Computed values

the reaction (CH3)2NNH2* → CH3N(CH2)NH2* + H* on Ru(0001) precovered with 2.9 PF3 per nm², 1.02 nm² cell; harmonic transition-state theory on optB88-vdW//rev-vdW-DF2 (remark: the same calculation in rev-vdW-DF2 missed its lab check on clean surfaces' barriers; any barrier to entering the layer is left out; may be too fast, as any rise to the separated fragments isn't counted); log10(s_r) at 300 °C, with s_r the reactive sticking coefficient without blocking by the layer 0.0
N_O defect near the interface between amorphous SiO2 and the amorphous InGaZnO4 beneath it, 1.1 Å from interface 2 on the amorphous InGaZnO4 side; HISS (remark: one site in one model; shallow levels aren't counted; the defect moves or rebonds away from this site; includes a wider rearrangement of the stack; a more oxidized form may be more stable; a charge that is stable in HSE06 wasn't tried in r2SCAN); stable charge state q at E_F = E_V (amorphous InGaZnO4) 5 e; stable charge state with the Fermi level at the conduction band minimum of a-InGaZnO4 -1 e
NH2/H-terminated GaN(10-10) (one NH2 on each surface Ga, one H on each surface N), band of the symmetric N-H stretch of weakly hydrogen-bonded NH2 bonded to Ga (2 modes per cell) at the reacting site before the step N-H* + SiMe3(NMe2) → N-SiMe3* + HNMe2, cell covering 1.0 square nanometres; r²SCAN+rVV10; avg. bond length (stretching bonds) 1.020 Å; interatomic force constant along the bond axis, from the Cartesian Hessian 39.2 eV/Å²; H···N hydrogen bond distance 2.25 Å
Si0.5Ge0.5(100)-(2×1):H, one H per dimer atom, with an added O areal density of 6.5 nm⁻², recoil ejection of SiHO2 from the surface, kick along the outward normal to the group SiHO2 as a whole with ligands that it shared with its neighbours, which has 1 Si-O, 1 O-Ge and 1 O-Si bonds to the surface and whose Si lies 1.21 Å below the highest atom, 1.22 nm² cell at 0 K, one trajectory after a recoil of 16.16 eV; r²SCAN molecular dynamics; maximum displacement magnitude among slab atoms when the SiHO2 has just cleared the surface 2.46 Å
4H-SiC, Ti–F defect pair (Ti_Si–F_i), 4H polytype, charge 0, spin 1/2, on the quasi-cubic site of Si, about Cs symmetry, nucleus: C with 4 Si at 1.88 to 1.90 Å, 5.05 Å from the atom with the most spin; DD-PBE0 on HSE06 geometries (remark: this charge is never the stable one); ¹³C Fermi contact term a 13.9 MHz; dipolar part of the ¹³C hyperfine interaction, (A∥ − A_iso)/2 0.96 MHz; spin density integrated over the atom's Voronoi cell 0.010 electrons
α-Ga2O3 (R-3c) with Ti on 6.25% of the Ga sites (2.6×10²¹ cm⁻³), periodic array of neutral dopants, at the undoped r2SCAN lattice, site symmetry 1, no spin-orbit coupling; HSE06 on r²SCAN geometries (remark: not checked against measurements; another form is close in energy, and other methods may prefer it); mean energy of the lowest minority-spin Ti d level in the conduction band above the valence band edge 6.87 eV; minimum energy of the lowest spin-minority Ti d level in the CB, measured from the valence band maximum 6.63 eV; lowest minority-spin Ti d CB resonance, upper edge above E_v 7.04 eV; occupation of the lowest minority-spin Ti d level in the conduction band 0.0 %; Ti contribution to the lowest Ti d level in the conduction band, minority-spin channel 80 %
a-Ga-Zn-O (cation ratio Ga:Zn = 2:1), Ga atom (bonded to 4 O at 1.81 to 1.91 Å) (the higher in coupling of 2 such), pristine, quenched model 7; HSE06 on r²SCAN geometries (remark: such values missed their lab check; a learned potential made the glass); ⁷¹Ga QCC (C_Q) 15.9 MHz
Nb4N3 (I4/mmm), Ti diffusion via vacancies, Nb-site substitutional–vacancy pair, vacancy also on the Nb site; r²SCAN (remark: this method missed its lab check); activation energy for diffusion with a frozen-in vacancy concentration 3.54 eV